compound & space group & case & functional & remark & formation energy [eV] \\
\hline
tetragonal Nb₂VSi₂ & P4/mbm & neutral Si vacancy (Vac_Si), 30-atom cell, from the pure elements & AM05 & doubtful: it includes the strain energy of another functional's geometry & 3.03 \\
tetragonal InGa₅As₆ & P4̄m2 & neutral Ga vacancy (VGa) (site 2 of 3), 24-atom cell, from the pure elements & rev-vdW-DF2 & doubtful: it includes the strain energy of another functional's geometry & 2.72 \\